Within HSE06, the O–P complex (O_N–P_Si) in β-silicon nitride (P63/m) (charge +1, spin 1/2, on the N site with 3 Si at a mean 1.73 Å, about Cs symmetry, nucleus: N with 3 Si at 1.74 to 1.75 Å, 2.61 Å from the atom with the most spin) (remark: this charge is never the stable one) is found to have an isotropic ¹⁴N hyperfine coupling a of 4.99 MHz, an axial ¹⁴N hyperfine coupling b (A∥ = a + 2b) of 3.08 MHz, a quadrupole coupling eQVzz/h of ¹⁴N of -1.94 MHz, a field-gradient asymmetry η of 0.20, a net spin on the atom (in its Voronoi cell) of 0.058 electrons and a net s spin on the atom (in its PAW sphere) of 0.002 electrons.